DFT results

At the RPBE level, SiH2/W(110), clean surface (adsorbed without dissociation, 0.88/nm²) (remark: at best metastable, as a reacted form is lower in r2SCAN+rVV10) shows a length of the shortest adsorbate-to-surface Si-W bond of 2.48 Å.